DFT results

monoclinic hafnium(IV) oxide (P21/c), (Si_Hf + Cu_i) complex, charge +2, spin 1/2, about C1 symmetry, nucleus: Hf with 7 O at 2.08 to 2.21 Å and 1 Cu at 2.74 Å, 2.74 Å from the atom with the most spin by DD-PBE0 on HSE06 geometries (remark: hardly checked against measurements for such a metal; the isotropic part lacks core polarization) -> Hf-177 isotropic HFCC -3.64 MHz, ¹⁷⁷Hf anisotropic hyperfine parameter b (A∥ = a + 2b) -0.17 MHz